[vdW-DF-C09] tetragonal YOI (yttrium oxyiodide) in P4/nmm, two-dimensional crystal, 2L: electron affinity = 2.9 eV